Simulation summary

[PBEsol] Al5Ba3 [P6_3/mmc, #194], V(Al)× (10-fold site), 32-atom cell, Al-rich: E_form = 1.72 eV
[M08-HX] coesite (silicon(IV) oxide) [C2/c, #15], Re(Si) (site 2 of 2), 1 in 8: calculated energy of the lowest unoccupied state relative to the highest occupied state = 5.704 eV, M_tot per cell = 1 μ_B, maximum spin magnetic moment on a single atom = 0.990 μ_B
[PBEsol+DMFT] CoFeSi [P-62m, #189], V(Fe)×, 27-atom cell: long-time d-shell moment in the paramagnet (maximum over sites) = 2.048 μ_B, max. instantaneous d moment = 2.408 μ_B
[r2SCAN] F6NaRu [C2, #5]: maximum spin magnetic moment on a single atom = 2.184 μ_B
[LAK] Ba2Ge2Mg6Si [Amm2, #38]: average volume per atom = 26.5 A^3/atom
[SevenNet-0 (machine-learned potential)] Ca5Pd4Rh [P4/mmm, #123]: average volume per atom = 21.7 A^3/atom
[r2SCAN] w-BN [P63mc], Pt substituting for B, 1 in 24: a-axis lattice constant = 2.605 Å, cell length c = 4.234 Å, average distance from the dopant site to its 4 nearest neighbors = 1.956 Å, lattice volume change on a per-atom basis = 5.208 %
[MACE-MPA-0 (machine-learned potential)] Ti2WNi [P4/mmm]: formation enthalpy = -0.22 eV per atom
[r2SCAN] CGeSi [Cm, #8], V(Si)× (next to 2 C), 36-atom cell: electronic DOS in a window of about ±0.4 eV centered on the Fermi energy = 0.176 states/eV per atom
[optPBE-vdW] Sc12GaAl3 [P4/mmm], neutral Al vacancy (site 2 of 2), 32-atom cell: electronic DOS in a window of about ±0.4 eV centered on the Fermi energy = 1.491 states/eV per atom
[PET-OMat-S (machine-learned potential)] Pb2SnSTe2 [P3m1], (11-20) surface, 6.6 Å film: surface energy γ = 0.34 J m-2
[PET-OMAD-S (machine-learned potential)] AlMgRh2 [P4/mmm, #123]: C44 = 90.62 GPa, Poisson's ratio (Voigt–Reuss–Hill average) = 0.261, aggregate compressional wave velocity VP = 5.849 km/s, transverse sound velocity vt of the polycrystalline aggregate = 3.327 km/s, Debye temperature from elastic constants = 458.7 K